DFT results

At the DFT (PBEsol) level, LaScB2S6 (R-3) (on the lattice of LuScB2S6) shows a hole mass (harmonic mean over directions) of 0.602 m_e.